DFT results

4H-SiC (P6_3mc, #186), Ni_C defect, 4H polytype, C k site, charge state +2, off-site Ni resembling an interstitial-vacancy pair, free-carrier scattering neglected, defect concentration 1×10²⁰ cm⁻³, directionally averaged; PBEsol (partly with r2SCAN force constants) + T-matrix and Boltzmann transport (remark: the same calculation in r2SCAN missed its lab check on dopants that give free carriers; the defect's scattering is probably a little low; from a small supercell, whose images affect the defect strongly); lattice thermal conductivity at 300 K (with only the defect's force-constant change): 151 W/(m K)